Relaxed structures from a DFT study of a Si vacancy near the interface of SiO2 on Si(111)

They can include metastable forms and reference structures, such as a clean host or a free molecule. Learned potentials proposed many of the starting structures, and made any amorphous part.

A periodic cell (H12O170Si363), relaxed in HSE06:
545
Lattice="11.5491 13.3358 0 -11.5491 13.3358 0 -0.2515 0.7446 30.4363" pbc="T T T"
Si -2.016 3.617 0.566
Si -2.011 16.946 0.574
Si -0.126 0.272 0.699
Si 1.963 3.446 0.709
Si 0.025 6.894 0.746
Si -5.948 10.335 0.67
Si -1.969 10.252 0.683
Si 5.587 10.326 0.703
Si -3.947 13.537 0.665
Si 7.59 13.54 0.654
Si -0.113 13.612 0.71
Si 0.022 20.23 0.735
Si 3.753 20.255 0.738
Si -1.99 23.579 0.684
Si 1.834 23.607 0.728
Si 3.758 6.93 0.754
Si 1.842 10.273 0.754
Si -7.779 13.721 0.775
Si 3.768 13.727 0.804
Si 1.95 16.786 0.762
Si -5.874 16.93 0.833
Si 5.663 16.927 0.847
Si -3.938 6.843 0.862
Si -3.93 20.191 0.871
Si -3.97 9.16 1.346
Si -0.088 2.504 1.426
Si 7.571 9.164 1.383
Si -9.71 12.517 1.436
Si -3.905 15.794 1.416
Si 7.64 15.794 1.412
Si 1.897 5.709 1.482
Si -1.943 5.797 1.497
Si -7.803 9.148 1.502
Si -0.066 9.131 1.512
Si 3.742 9.147 1.547
Si -5.888 12.517 1.502
Si -2.013 12.466 1.484
Si 1.842 12.518 1.463
Si 5.661 12.518 1.515
Si 9.523 12.463 1.473
Si -0.093 15.836 1.458
Si -1.939 19.13 1.499
Si 1.89 19.052 1.497
Si -0.073 22.466 1.494
Si -5.884 19.146 1.599
Si 5.652 19.143 1.605
Si -7.736 15.832 1.743
Si 3.81 15.834 1.781
Si -3.95 9.139 3.747
Si -0.091 2.489 3.809
Si 7.601 9.148 3.779
Si -9.72 12.489 3.81
Si -2.016 12.468 3.839
Si 1.833 12.492 3.838
Si 9.527 12.47 3.83
Si -3.916 15.796 3.801
Si -0.09 15.817 3.834
Si 7.628 15.796 3.799
Si -0.089 22.464 3.846
Si -1.979 5.79 3.85
Si 1.862 5.765 3.852
Si -7.79 9.138 3.853
Si -0.085 9.135 3.863
Si 3.763 9.142 3.89
Si -5.879 12.484 3.853
Si 5.674 12.487 3.871
Si -5.868 19.143 3.932
Si -1.971 19.121 3.857
Si 1.855 19.096 3.864
Si 5.656 19.136 3.94
Si -7.78 15.817 4.031
Si 3.771 15.81 4.069
Si -3.925 4.684 4.611
Si -5.855 8.044 4.632
Si -2.029 8.031 4.599
Si 1.839 8.004 4.629
Si -3.948 11.343 4.587
Si -7.808 11.368 4.626
Si -0.086 11.369 4.634
Si 7.606 11.356 4.617
Si -2.005 14.692 4.622
Si 9.544 14.697 4.61
Si -3.911 18.016 4.627
Si 1.836 21.339 4.615
Si -2.026 21.362 4.608
Si -0.09 24.699 4.606
Si -0.07 4.687 4.653
Si 3.767 4.709 4.732
Si 5.701 8.044 4.654
Si 3.748 11.374 4.654
Si -9.742 14.692 4.655
Si -5.831 14.693 4.656
Si 1.807 14.69 4.691
Si 5.727 14.69 4.689
Si -0.07 18.013 4.674
Si 3.746 18.035 4.772
Si -3.949 11.331 6.941
Si -3.935 4.691 6.97
Si -0.082 4.697 7.004
Si -5.863 8.031 6.988
Si -2.024 8.029 6.97
Si 1.843 8.018 6.986
Si 5.702 8.036 7.009
Si -7.808 11.359 6.985
Si -0.095 11.372 6.997
Si 3.753 11.368 7.014
Si 7.612 11.352 6.978
Si -9.743 14.688 7.011
Si -5.859 14.684 6.992
Si -2.017 14.686 6.983
Si 5.704 14.685 7.033
Si 9.533 14.696 6.974
Si -3.913 18.016 6.992
Si -0.085 18.01 7.028
Si 1.832 21.343 6.972
Si -2.019 21.357 6.98
Si -0.098 24.695 6.966
Si 3.766 4.699 7.059
Si 1.804 14.683 7.05
Si 3.726 18.014 7.112
Si -3.947 13.548 7.712
Si 1.814 23.567 7.75
Si -2.014 3.584 7.761
Si 1.831 3.58 7.794
Si -3.942 6.913 7.769
Si -0.088 6.93 7.77
Si 3.774 6.926 7.797
Si 1.822 10.243 7.772
Si -5.875 10.251 7.762
Si -2.02 10.252 7.76
Si 5.689 10.259 7.788
Si -7.801 13.584 7.772
Si -0.118 13.584 7.835
Si 3.757 13.589 7.81
Si 7.625 13.567 7.782
Si 11.435 13.57 7.786
Si -5.838 16.906 7.766
Si -2.002 16.894 7.805
Si 5.699 16.917 7.785
Si -3.932 20.241 7.791
Si -0.09 20.245 7.776
Si 3.759 20.257 7.789
Si -2.013 23.581 7.771
Si 1.787 16.883 7.897
Si -3.975 13.538 10.038
Si -2.019 3.593 10.111
Si 1.825 3.588 10.139
Si -3.945 6.912 10.131
Si -0.077 6.942 10.132
Si 3.78 6.913 10.145
Si -5.882 10.245 10.116
Si -2.03 10.249 10.122
Si 1.813 10.245 10.128
Si 5.691 10.255 10.144
Si -7.812 13.581 10.135
Si 7.61 13.567 10.132
Si 11.425 13.568 10.142
Si -5.845 16.897 10.109
Si 5.696 16.916 10.127
Si -0.084 20.238 10.137
Si 3.754 20.238 10.132
Si -2.013 23.582 10.136
Si 1.8 23.556 10.104
Si -0.148 13.581 10.205
Si 3.749 13.59 10.175
Si -2.015 16.875 10.169
Si -3.929 20.235 10.157
Si 1.743 16.859 10.283
Si -0.108 2.47 10.891
Si -1.996 5.824 10.889
Si 1.849 5.816 10.92
Si -3.945 9.144 10.894
Si 3.753 9.144 10.89
Si -9.743 12.439 10.879
Si -5.887 12.461 10.908
Si -2.096 12.469 10.923
Si 1.805 12.463 10.914
Si 5.686 12.473 10.945
Si -3.94 15.725 10.863
Si -7.778 15.829 10.881
Si 3.764 15.836 10.926
Si 7.624 15.792 10.896
Si -5.853 19.099 10.926
Si -1.996 19.116 10.917
Si 1.839 19.119 10.939
Si 5.677 19.13 10.919
Si -3.929 22.473 10.925
Si 3.735 22.467 10.877
Si -0.116 9.159 10.956
Si 9.507 12.461 10.964
Si -0.111 22.45 10.95
Si -0.217 15.732 11.191
Si -0.082 2.481 13.232
Si -1.958 5.853 13.234
Si 3.773 9.116 13.226
Si -3.918 9.181 13.244
Si -9.768 12.423 13.223
Si -2.32 12.81 13.245
Si -3.732 15.364 13.169
Si 7.652 15.8 13.241
Si -7.733 15.868 13.221
Si 3.73 22.464 13.214
Si 1.867 5.854 13.277
Si -0.17 9.276 13.33
Si -5.945 12.446 13.273
Si 1.787 12.47 13.259
Si 5.676 12.48 13.309
Si 9.475 12.473 13.335
Si 3.796 15.888 13.266
Si -5.774 18.981 13.281
Si -1.968 19.087 13.265
Si 1.878 19.124 13.29
Si 5.696 19.142 13.277
Si -0.128 22.431 13.326
Si -3.921 22.469 13.284
Si -0.254 15.713 13.7
Si -9.66 14.686 13.839
Si -3.874 4.707 13.933
Si 5.718 7.946 13.931
Si -5.857 8.063 13.936
Si 1.883 14.713 13.942
Si -3.767 17.728 13.919
Si -0.048 4.706 14.019
Si 1.819 8.103 14.045
Si -7.851 11.324 14.023
Si 3.739 11.339 14.03
Si -0.291 11.613 14.041
Si -5.831 14.685 13.991
Si 5.704 14.736 14.036
Si -2.044 8.049 14.128
Si -4.019 11.384 14.112
Si 9.568 14.716 14.114
Si -0.035 18.027 14.098
Si -2.058 21.294 14.142
Si 1.845 21.345 14.055
Si -0.157 24.68 14.068
Si 7.564 11.334 14.18
Si -7.775 18.059 14.174
Si 3.786 18.075 14.2
Si -1.619 14.933 16.04
Si -9.567 14.681 16.12
Si -3.83 4.682 16.244
Si 5.716 8.023 16.24
Si -5.82 8.086 16.248
Si 2.074 14.694 16.212
Si -3.801 17.948 16.231
Si -5.741 14.744 16.335
Si 0.002 4.72 16.364
Si 1.891 8.059 16.396
Si 3.756 11.345 16.373
Si -7.803 11.362 16.37
Si -0.171 11.449 16.394
Si 5.772 14.763 16.375
Si 0.048 18.129 16.421
Si 1.91 21.402 16.402
Si -0.169 24.7 16.424
Si -2.051 7.987 16.527
Si -3.962 11.386 16.509
Si 9.643 14.751 16.502
Si -2.057 21.28 16.537
Si 7.559 11.335 16.593
Si -7.75 18.065 16.616
Si 3.81 18.105 16.64
Si -3.671 13.734 16.855
Si -11.44 13.627 17.048
Si -7.672 13.597 17.021
Si 0.154 13.7 17.043
Si 1.842 3.453 17.14
Si -4.073 6.82 17.143
Si 1.759 10.306 17.067
Si 3.911 13.564 17.097
Si -5.711 16.969 17.142
Si -4.076 20.1 17.118
Si 1.781 23.629 17.101
Si -1.91 3.691 17.23
Si -0.023 6.94 17.155
Si 5.581 10.144 17.243
Si 7.657 13.645 17.165
Si 1.866 16.827 17.196
Si -1.844 17.038 17.211
Si 5.832 17.001 17.156
Si 0 20.326 17.208
Si 3.872 7.054 17.29
Si -5.954 10.209 17.251
Si -2.038 10.229 17.264
Si 3.892 20.431 17.293
Si -2.055 23.504 17.309
H -7.74 13.639 18.501
O -3.46 13.992 18.472
H 3.886 13.557 18.577
O -10.988 13.795 18.633
O 1.545 2.994 18.714
O -4.628 6.498 18.687
O 1.583 10.357 18.696
O 0.463 13.922 18.658
O -4.63 19.765 18.659
O 1.629 23.627 18.728
O 7.444 13.852 18.787
O 1.554 16.398 18.777
O -5.414 17.191 18.759
O 6.159 17.241 18.763
O -1.809 3.924 18.868
O 4.154 7.447 18.893
O 5.281 9.841 18.855
O -6.262 9.894 18.863
O -2.008 10.083 18.915
O -1.768 17.184 18.867
O 4.167 20.829 18.892
O -2.01 23.3 18.957
Si 0.187 6.837 19.484
Si -10.348 14.976 19.537
Si 0.22 20.162 19.525
Si 1.203 15.033 19.578
Si -4.967 18.49 19.629
Si 6.574 18.547 19.637
Si 4.552 8.742 19.825
Si -6.968 8.773 19.832
H 1.238 5.867 19.867
H 1.281 19.188 19.864
O -1.266 6.282 20.033
O -3.558 11.844 20.032
Si -3.38 13.449 19.982
O -1.227 19.554 20.043
O 0.611 8.307 20.076
Si 1.608 9.593 20.111
O 7.982 11.683 20.12
Si -2.015 4.841 20.198
Si 8.038 13.29 20.161
Si -1.989 18.116 20.191
O 0.649 21.613 20.166
Si 1.643 22.905 20.163
Si -2.648 10.535 20.327
O 9.551 13.793 20.335
O -9.026 14.43 20.282
O 2.555 14.454 20.256
O -3.604 4.952 20.444
O 3.146 9.237 20.446
O -3.583 18.237 20.413
Si -2.637 23.728 20.384
O 3.187 22.576 20.506
O -1.951 13.848 20.556
O 0.119 1.928 20.695
O -6.196 18.709 20.674
O 5.329 18.753 20.662
O 0.201 15.291 20.812
O -4.49 14.131 20.902
O -3.551 9.38 20.993
O -5.966 8.515 21.1
O 5.531 8.52 21.119
O -3.552 22.589 21.063
O 1.119 10.651 21.216
O 1.145 23.996 21.232
O -1.495 10.863 21.389
O 7.214 13.837 21.4
Si 10.649 14.241 21.419
O -1.47 24.063 21.427
O -1.43 4.168 21.523
O 4.779 14.733 21.539
O -1.442 17.446 21.534
Si -0.801 14.274 21.57
O -6.829 14.83 21.55
Si -8.414 14.847 21.709
Si 3.183 14.815 21.696
O -0.131 26.253 21.919
Si -4.791 9.192 22.013
Si 6.711 9.174 22.044
Si -0.094 11.319 22.022
O -0.033 12.931 22.01
Si -0.095 24.643 22.016
O -8.889 16.343 22.112
O 2.746 16.31 22.148
Si -5.436 14.351 22.166
Si -6.338 18.861 22.281
Si 5.214 18.875 22.272
Si 6.043 14.232 22.393
O 1.441 6.965 22.582
O -5.239 10.616 22.614
O 6.309 10.636 22.608
O 10.022 15.117 22.633
O 1.42 20.095 22.604
O -4.882 6.097 22.673
O 3.971 6.476 22.747
O -4.888 19.428 22.69
O -1.368 15.151 22.812
O 3.979 19.817 22.767
Si -1.14 3.349 22.866
O -8.898 13.833 22.882
O 2.666 13.796 22.85
Si -1.051 16.748 22.919
H 0.676 7.395 22.964
O 5.137 17.459 23.047
H 0.611 20.449 22.971
O -5.663 13.054 23.063
O -6.443 17.472 23.103
O -4.83 15.456 23.17
O 0.49 16.968 23.238
O 0.392 3.469 23.257
O 5.6 12.993 23.296
O -4.344 8.405 23.377
O 6.601 15.362 23.387
O -4.451 21.749 23.44
Si 1.958 3.452 23.505
O 0 10.801 23.537
Si 2.039 16.771 23.537
Si 2.578 6.414 23.594
Si 2.602 19.684 23.633
O 0.033 24.214 23.553
Si -5.425 11.668 23.812
Si 6.043 11.577 23.887
O 2.413 4.88 24.022
Si -4.476 6.914 23.987
Si -4.522 20.245 24.019
O -1.898 3.983 24.123
Si -5.495 16.603 24.079
Si 5.985 16.633 24.139
O 2.578 18.153 24.12
O -1.798 17.431 24.158
Si -9.304 14.13 24.43
Si 2.274 14.054 24.407
O -3.097 6.328 24.628
O -6.708 11.306 24.707
O 0.764 13.594 24.686
O -10.826 13.691 24.679
O 2.315 15.644 24.657
O -9.212 15.72 24.655
O -3.131 19.692 24.664
O 4.817 11.066 24.796
O -4.166 11.782 24.837
O -4.291 17.398 24.776
O 7.2 17.425 24.817
O 2.295 10.896 24.941
O 7.329 11.755 24.868
H -1.684 13.111 24.895
H 9.853 13.091 24.874
O 2.339 24.282 24.929
O 2.408 7.181 25.021
Si 0.718 10.58 24.956
O 5.844 20.027 25.042
O 2.38 20.513 25.016
Si 0.76 23.968 24.961
Si -2.914 4.762 25.07
Si -2.893 18.126 25.083
O -5.751 19.996 25.064
O 0.594 9.022 25.309
O -6.419 16.057 25.294
O 5.001 16.214 25.35
O 0.623 22.411 25.308
O 3.312 13.261 25.356
O -8.288 13.351 25.409
Si 3.544 11.674 25.581
Si -7.986 11.771 25.562
Si -0.429 13.066 25.641
Si -0.446 26.434 25.629
O 0.004 11.544 26.035
O 0.05 24.936 26.041
Si 1.487 7.943 26.108
Si 1.478 21.3 26.1
Si -3.991 11.963 26.439
Si 7.534 11.99 26.459
O -2.46 4.645 26.618
O -2.471 17.985 26.637
Si -5.838 19.575 26.631
Si 5.745 19.638 26.617
O 7.513 13.556 26.843
O -2.6 11.28 26.907
O 8.936 11.312 26.908
O -4.024 13.518 26.862
O 10.918 13.991 26.949
Si -6.462 16.513 26.851
Si 5.077 16.615 26.914
O -5.825 17.997 26.937
O 0.339 20.493 26.947
O 0.359 7.132 26.971
O -0.57 13.96 26.965
O 5.771 18.075 27.005
O -7.747 11.48 27.137
O -4.496 7.028 27.179
O 2.477 8.588 27.214
O -5.17 11.21 27.212
O 3.76 11.445 27.172
O 4.374 20.176 27.238
O -4.512 20.252 27.21
O 2.464 21.935 27.216
O 4.363 6.786 27.295
O 6.36 11.281 27.28
O -7.927 16.552 27.507
O 3.634 16.663 27.611
O -5.625 15.445 27.713
O 5.922 15.495 27.699
O -0.62 3.162 27.834
O -0.909 9.367 27.806
O -3.061 15.736 27.81
O 8.486 15.75 27.825
O -0.618 16.483 27.812
O -0.93 22.712 27.803
Si -2.135 3.716 27.905
O -10.009 15.085 27.943
O 1.572 15.119 27.944
Si -2.132 17.036 27.905
Si 3.775 8.082 28.034
O 4.904 9.226 28.003
Si -6.517 10.847 27.982
Si 5.013 10.833 28.002
Si -4.241 14.674 27.967
Si 7.292 14.702 27.959
Si 3.761 21.425 28.032
Si -0.057 1.659 28.058
O -2.067 7.045 28.102
Si -0.63 7.782 28.085
O -6.678 9.249 28.052
Si -2.229 10.263 28.104
Si -0.024 14.995 28.059
O -2.072 20.379 28.1
Si -0.642 21.128 28.077
Si -2.267 23.591 28.079
O -3.501 22.542 28.165
Si -3.563 7.618 28.316
O -3.465 9.228 28.281
Si -3.577 20.936 28.292
Si -8.854 15.942 28.671
Si 2.694 15.978 28.718
O -2.345 4.437 29.344
O -2.331 17.747 29.351
O -0.49 1.066 29.495
O 3.412 7.704 29.549
O -2.066 11.095 29.476
O 5.051 11.322 29.531
O -6.444 11.38 29.497
O -4.235 14.077 29.464
O 7.278 14.09 29.451
O -0.452 14.418 29.504
O 0.008 20.95 29.539
O 3.401 20.987 29.531
O -2.14 24.387 29.474
O 2.032 3.813 29.553
O 0.011 7.612 29.55
O -8.036 14.897 29.61
O 3.511 14.919 29.644
O 1.992 17.153 29.606
O -4.256 7.206 29.698
H 1.609 10.978 29.699
O -4.243 20.589 29.703
H 1.587 24.312 29.673
H -6.273 17.694 29.787
H 5.245 17.686 29.804
